DFT results

crystal	space group	functional	calculated band gap [eV]	measured
Al$_2$O$_3$	Pna2$_1$, No. 33	DFT-PBE	5.1	Al2O3 (phase not stated): band gap 8.7 eV